Calculated properties

1. gallium(III) arsenide, Ga-site W, charge 0, spin 1/2, about D2d symmetry, nucleus: Ga with 4 As at 2.45 to 2.46 Å, 8.02 Å from the atom with the most spin, mean of 4 alike: PBEsol on HSE06 geometries (remark: the ground state is unsure; the isotropic part lacks core polarization) Fermi contact term for ⁶⁹Ga 8.82 MHz, dipolar hyperfine coupling T(⁶⁹Ga) (A∥ = A_iso + 2T) 0.55 MHz
2. gallium(III) nitride, Zn-Fe pair (Zn_{Ga}–Fe_{Ga}), charge 0, spin 2, about C1 symmetry, nucleus: Ga with 4 N at 1.94 to 1.96 Å, 3.2 Å from the atom with the most spin: DD-PBE0 on HSE06 geometries (remark: the isotropic part lacks core polarization) Fermi contact term for ⁶⁹Ga 21.9 MHz, dipolar hyperfine coupling T(⁶⁹Ga) (A∥ = A_iso + 2T) 1.87 MHz
3. monoclinic gallia, Ga-site Li, charge 0, spin 1, on the Ga site with 4 O at a mean 1.84 Å, about C1 symmetry, nucleus: Ga with 6 O at 1.93 to 2.06 Å, 2.02 Å from the atom with the most spin, mean of 2 alike: HSE06 (remark: the isotropic part lacks core polarization) Fermi contact term for ⁶⁹Ga -32.5 MHz, dipolar hyperfine coupling T(⁶⁹Ga) (A∥ = A_iso + 2T) -0.40 MHz
4. zinc-blende GaP [F-43m], Pt on Ga's site, charge -2, spin 1/2, about Cs symmetry, nucleus: Ga with 4 P at 2.32 to 2.38 Å, 3.72 Å from the atom with the most spin, mean of 3 alike: PBEsol on HSE06 geometries (remark: the isotropic part lacks core polarization) Fermi contact term for ⁶⁹Ga 113 MHz, dipolar hyperfine coupling T(⁶⁹Ga) (A∥ = A_iso + 2T) 4.95 MHz